InGaZnO₄ in the amorphous state, Ga atom (bonded to 4 O; 3.50 Å from the defect) at interstitial H (charge -1; as H on metal; nearest metals Zn at 1.6 Å, Zn at 1.8 Å, Ga at 2.6 Å, Zn at 2.7 Å and In at 3.2 Å)
functional: r²SCAN
remark: not checked against measurements; a learned potential made the glass; usually not the lowest form at this charge; without the cell's charged background, about 0.2 eV higher per unit of positive charge; with the core hole its sign may differ
initial-state Ga 1s core-level shift (CLS) from the mean Ga binding energy in the defect-free film: 0.15 eV
initial-state contribution to the Ga 1s binding energy shift, referenced to the same atom with no defect present: -0.15 eV

α-cristobalite SiO₂(101) surface with 4.9 single silanol groups per nm², O atom (in a molecule with no bond to the surface; bonded to C; one of 2 alike) of intact adsorbed CoCp(CO)2, coverage = 0.61/nm2
functional: HSE06 ΔSCF on r2SCAN+rVV10 geometries
remark: its lab check passed, but had no case like this
O 1s core ionization energy (relative to the vacuum level of the surface with no adsorbate, calibrated using one experimental peak): 539.50 eV
O 1s binding energy shift relative to the substrate peak: 1.55 eV